Compound & Space group & Case & measured & Functional & Remark & Calculated band gap [eV] \\
\hline
Pt$_6$In & R-3, No. 148 & - & - & DFT-r2SCAN & - & 0.00 \\
Cd$_3$S$_2$Te & Cm, No. 8 & - & - & GW (G₀W₀@PBEsol) & - & 1.04 \\
SrCaPdNiAs$_4$ & P1, No. 1 & +0.5% uniaxial strain along [100] & - & DFT-PBEsol & - & 0.00 \\
PbCuO2 & Cmmm & on the lattice of CaCuO2 & - & DFT-HSE06 & - & 0.00 \\
TaNb7 & Immm & - & - & DFT-HSE06 & - & 0.00 \\
Y3ScO6 & R-3 & - & - & DFT-HSE06 & - & 6.22 \\
Na$_2$BaIrO$_4$ & I-4m2, No. 119 & - & - & DFT-HSE06 & - & 2.16 \\
ordered Ge$_{1.5}$Si$_{1.5}$N$_4$ & R3, No. 146 & +0.75% biaxial strain in the (0001) plane & - & LAK & - & 3.80 \\
NiAs-type titanium monotelluride & - & - & - & DFT-PBEsol & - & 0.00 \\
AgBi & Cmcm, No. 63 & - & AgBi (phase not stated): band gap = 0 eV (a metal, no gap) & DFT-r2SCAN & - & 0.00 \\
C$_6$H$_{14}$N$_2$ & P2$_1$/c, No. 14 & +2.25% biaxial strain in the (001) plane & - & DD-PBE0 & - & 7.87 \\
Tl$_2$Rb$_2$TeSe & C2/c, No. 15 & - & - & DFT-HSE06 & - & 0.92 \\
Re2MoTe6 & C2/m & at 8 GPa & - & DFT-HSE06 & - & 0.00 \\
Ru7Ga3 & C2/m & - & - & r²SCAN+rVV10 & - & 0.00 \\
Pb$_3$SnSeTe$_2$S & Pmm2, No. 25 & Pmm2 order with 62% unlike pairs & - & r²SCAN50 & - & 2.17 \\
ordered Hf$_{0.25}$Ti$_{0.75}$Si & Pmmm, No. 47 & - & - & DFT-PBEsol & - & 0.00 \\
Ag$_3$TaS$_3$Te & R3m, No. 160 & - & - & DFT-HSE06 & - & 2.60 \\
TaPt2Ni & I4/mmm & - & - & DFT-HSE06 & - & 0.00 \\
KAg$_3$CdC$_6$N$_6$ & P312, No. 149 & +0.5% biaxial strain in the (0001) plane & - & PBE0 & - & 4.33 \\
ReMoSe$_4$ & Cmmm, No. 65 & - & - & PBEsol+DMFT & - & 0.00 \\
ordered Si$_{0.5}$Sn$_{0.5}$ & P-3m1, No. 164 & +2% uniaxial strain along [11-20], other dimensions held & - & PBE0 & doubtful & 1.31 \\
Mg$_3$P$_2$O$_8$ & Cmce, No. 64 & - & - & MS-PBEl & - & 5.81 \\
W$_3$SnSe$_8$ & P-6m2, No. 187 & - & - & HSE06+D3(BJ) & - & 0.00 \\
Cu$_5$AuAg$_2$In$_6$Sn$_2$ & Fmm2, No. 42 & - & - & DFT-r2SCAN & - & 0.00 \\
Pt$_2$CuAl & P2/m, No. 10 & +2% uniaxial strain along [001], other dimensions held & - & DFT-PBEsol & - & 0.00 \\
C$_{16}$H$_{22}$Br$_6$F$_2$As$_2$Sn & P-1, No. 2 & - & - & DD-PBE0 & - & 3.66 \\
MgScIr$_4$ & F-43m, No. 216 & - & - & HSE12s & - & 0.00 \\
Zr2VAl3 & R-3m & spins alternating (0001) planes & - & DFT (LDA) & - & 0.00 \\
anticotunnite magnesium silicide & - & - & Mg2Si (antifluorite, Fm-3m): band gap = 0.77 eV (0 K) & vdW-DF-C09 & - & 0.00 \\
ordered SnSe$_{0.5}$Te$_{0.5}$ & Pmn2$_1$, No. 31 & +2.4% uniaxial strain along [100], other dimensions held & - & DFT-r2SCAN & - & 0.83 \\
Hf$_2$InTe$_4$ & P2/m, No. 10 & - & - & DFT-HSE06 & - & 0.00 \\
In$_3$AlP$_2$Sb$_2$ & Cmm2, No. 35 & - & - & DFT-HSE06 & - & 0.76 \\